crystal & space group & functional & remark & shortest distance between two atoms [Å] \\
\hline
Ba3AuAg3 & C2/m & r2SCAN meta-GGA & - & 2.752 \\
Ba2CuP2O8 & C2/m & HSE06 hybrid DFT & not the ground state & 1.515 \\
Ca2Pd2Ge & C2/c & r2SCAN meta-GGA & - & 2.547 \\
RhCo4Pt3 & C2/m & r2SCAN meta-GGA & - & 2.401 \\
Al4PAsSb2 & Cm & HSE06 hybrid DFT & - & 2.387 \\
Ga3AlAs2Sb2 & Cm & r2SCAN meta-GGA & - & 2.455 \\
V2IrTe6 & C2/m & DFT (PBEsol) & - & 2.637 \\
Na2Cu2CrTe4 & C2/m & r2SCAN meta-GGA & - & 2.600 \\
MgCdTe2 & C2/m & r2SCAN meta-GGA & - & 2.988 \\
NaTmS2O8 & P21/m & DFT (PBEsol) & - & 1.457 \\
Au5Zn2 & C2/c & r2SCAN meta-GGA & - & 2.701 \\
NaHgSe & C2/m & HSE06 hybrid DFT & - & 2.492 \\
thortveitite-type Co2P2O7 & - & HSE06 hybrid DFT & - & 1.520 \\
Nb8W2Mo & C2/m & DFT (PBEsol) & - & 2.756 \\
Rb5Cl4I & C2/m & r2SCAN meta-GGA & - & 3.276 \\
Ba2SrB2O6 & C2/m & HSE06 hybrid DFT & - & 1.374 \\